compound, system, functional, remark, position of the maximum in the electron ionisation cross-section [eV]
gaseous tBuCHO, "name: 2,2-dimethylpropanal", binary-encounter-Bethe (BEB) theory on G0W0 levels//ωB97X-D3(BJ), not checked against measurements, 78
gaseous CF2ClI, name: chlorodifluoroiodomethane, binary-encounter-Bethe (BEB) theory on G0W0 levels//ωB97X-D3(BJ), not checked against measurements, 77
gaseous NHMe, name: methylaminyl radical, binary-encounter-Bethe (BEB) theory on G0W0 levels//ωB97X-D3(BJ), not checked against measurements, 78
gaseous GeFBr, name: bromofluorogermylene, binary-encounter-Bethe (BEB) theory on G0W0 levels//ωB97X-D3(BJ), not checked against measurements, 69
gaseous AlH3(PMe3), name: trihydrido(trimethylphosphine)aluminium, binary-encounter-Bethe (BEB) theory on G0W0 levels//ωB97X-D3(BJ), not checked against measurements, 64
gaseous GaCl2(hmds), name: (bis(trimethylsilyl)amido)dichlorogallium, binary-encounter-Bethe (BEB) theory on G0W0 levels//ωB97X-D3(BJ), not checked against measurements, 70
gaseous Si2F6, name: hexafluorodisilane, binary-encounter-Bethe (BEB) theory on G0W0 levels//ωB97X-D3(BJ), not checked against measurements, 114
gaseous ZnI, name: zinc monoiodide, binary-encounter-Bethe (BEB) theory on G0W0 levels//ωB97X-D3(BJ), not checked against measurements, 56
gaseous MgCl(NHMe), name: chloro(methylamido)magnesium, binary-encounter-Bethe (BEB) theory on G0W0 levels//ωB97X-D3(BJ), not checked against measurements, 66
gaseous Si(GeH3)Cl3, name: trichloro(germyl)silane, binary-encounter-Bethe (BEB) theory on G0W0 levels//ωB97X-D3(BJ), not checked against measurements, 65
gaseous TeHMe, name: hydrido(methyl)tellurium, binary-encounter-Bethe (BEB) theory on G0W0 levels//ωB97X-D3(BJ), not checked against measurements, 56
gaseous P(OEt), name: ethoxophosphorus, binary-encounter-Bethe (BEB) theory on G0W0 levels//ωB97X-D3(BJ), not checked against measurements, 72